[DFT (r2SCAN)] AlSbF₆ (R-3, no. 148): calculated band gap = 5.12 eV